Calculations on the Nb-Mn-Pd compound NbMnPd6 in P4/mmm (P = 10 GPa) with GGA-PBEsol yield a bulk modulus of 251 GPa.

Calculations on the Hf-Ni-Co compound Hf8NiCo3 in P4/mmm with PET-OMat-S (machine-learned potential) yield a volume of 17.8 Å³/atom.